In2Al5 (R-3m); PBE; DOS within ~0.2 eV of E_F 0.438 states/eV per atom
beta-LiAl; PBEsol; DOS within ~0.2 eV of E_F 0.175 states/eV per atom; mean Fermi velocity ⟨v_F⟩ 5.648 10⁵ m/s
Pb₂TiNbO₆ (P4/mmm, no. 123), P = 10 GPa; PBE; DOS within ~0.2 eV of E_F 0.221 states/eV per atom
NbTa (Cmmm); LDA; DOS within ~0.2 eV of E_F 1.394 states/eV per atom; mean Fermi velocity ⟨v_F⟩ 5.439 10⁵ m/s
HfZr₃C₄ (Pm3̄m, no. 221); AM05; DOS within ~0.2 eV of E_F 0.134 states/eV per atom
HfNbO₄ (I4̄m2, no. 119); PBE; DOS within ~0.2 eV of E_F 0.750 states/eV per atom
TiWN (P3m1, no. 156), ε = +3% along [0001], all other strain components zero; revPBE; DOS within ~0.2 eV of E_F 0.472 states/eV per atom; mean Fermi velocity ⟨v_F⟩ 5.001 10⁵ m/s
MnCoFe₂ (C2/m, no. 12), +1.12% shear deformation between [100] and [010]; LDA; DOS within ~0.2 eV of E_F 1.685 states/eV per atom; mean Fermi velocity ⟨v_F⟩ 2.746 10⁵ m/s; largest atomic spin magnetic moment 0.000 μ_B
WN (P6₃/mmc, no. 194), uniaxial [11̄00] strain of +0.75%; PBE; DOS within ~0.2 eV of E_F 0.324 states/eV per atom; strain energy per atom 0.867 meV/atom; stress along the uniaxial loading direction (positive for tension) 3.983 GPa
CaHfCd₄Sb₄ (P2/m, no. 10); PBEsol (remark: doubtful); DOS within ~0.2 eV of E_F 0.325 states/eV per atom
TiCrRu₂N₄ (P3m1, no. 156), P = 2.5 GPa; PBEsol; DOS within ~0.2 eV of E_F 0.648 states/eV per atom
LiZrNbAg (Pmm2); PBE; DOS within ~0.2 eV of E_F 0.954 states/eV per atom
InFeNP (Pmm2), -1.5% biaxial strain in the (001) plane; WC; DOS within ~0.2 eV of E_F 0.464 states/eV per atom
Cu₂ZnSnSTe₃ (P1, no. 1), ε = -3.6% along [001], all other strain components zero; PBEsol (remark: doubtful); DOS within ~0.2 eV of E_F 0.035 states/eV per atom
Sn₄SiGe₅ (R3m, no. 160); PBEsol; DOS within ~0.2 eV of E_F 0.111 states/eV per atom
rock-salt NbN, P = 3 GPa; r2SCAN; DOS within ~0.2 eV of E_F 0.495 states/eV per atom
ThPb (R3̄m, no. 166); PBEsol (remark: doubtful); DOS within ~0.2 eV of E_F 0.836 states/eV per atom
TaCo₂Ni (Pmm2, no. 25); PBE; DOS within ~0.2 eV of E_F 0.844 states/eV per atom; mean Fermi velocity ⟨v_F⟩ 2.737 10⁵ m/s; spin polarisation in the vicinity of the Fermi level -40.67 %
GaSb (P6₃/mmc, no. 194); PBE; DOS within ~0.2 eV of E_F 0.609 states/eV per atom; mean Fermi velocity ⟨v_F⟩ 9.045 10⁵ m/s
gray tin (Sn); RPBE; DOS within ~0.2 eV of E_F 0.081 states/eV per atom
Hf₃ZrN₄ (Imm2, no. 44), uniaxial [010] strain of -2%; TPSS; DOS within ~0.2 eV of E_F 0.225 states/eV per atom
NaBaIn₂GaP₄ (P4̄2m, no. 111), uniaxial [001] strain of -4.5%; r2SCAN (remark: doubtful); DOS within ~0.2 eV of E_F 0.027 states/eV per atom
L11 NiCu (R3̄m, no. 166), uniaxial [11̄00] strain of -0.8%; LDA (remark: doubtful); DOS within ~0.2 eV of E_F 0.794 states/eV per atom; stress along the uniaxial loading direction (positive for tension) -2.192 GPa
Cu₆InBi (Pmm2, no. 25); PBE+SOC; DOS within ~0.2 eV of E_F 0.290 states/eV per atom